First-principles data

According to r²SCAN, a neutral titanium-on-aluminum antisite defect (next to 8 Al, 1 Ti and 3 W) in monoclinic Al6WTi (C2/m) (supercell of 24 atoms) has an avg. 1NN radial relaxation around the defect (+ outward, − inward) of -0.006 Å and a max. displacement of host atoms of 0.043 Å.